| Crystal | System | Theory | Remark | Total electron ionization (EI) cross-section maximum [Å²] | Electron energy at the ionization cross section maximum [eV] |
|---|---|---|---|---|---|
| gaseous Fe(NO)2 | name: dinitrosyliron | binary-encounter-Bethe (BEB) theory on Hartree-Fock orbitals with an ωB97M-V threshold | not checked against measurements; its ionization threshold is unsure; Hartree-Fock's electronic state may differ from DFT's; spin-contaminated | 8.33 | 101 |